At the r2SCAN level, trigonal Ba2H3Br (space group P-3m1, no. 164) shows a main component Vzz of the EFG tensor at Ba of 7.30 ×10²¹ V/m², a Ba-site field-gradient asymmetry parameter of 0.00, a Ba quadrupolar coupling constant CQ (absolute value) of 41.6 MHz, a highest Ba NQR frequency of 20.8 MHz, a main component Vzz of the EFG tensor at Br of 0.79 ×10²¹ V/m² and a Br-site field-gradient asymmetry parameter of 0.00.

According to r2SCAN + SOC, monoclinic calcium uranium scandium phosphide (Ca3USc2P6) (space group C2/m, no. 12) has a valence-band spin splitting Δv of 0.00 meV, a spin-splitting coefficient αVB of 0.00 eV Å, a spin-orbit-induced spin splitting in the conduction band of 0.00 meV and a spin-splitting strength α in the conduction band of 0.00 eV Å.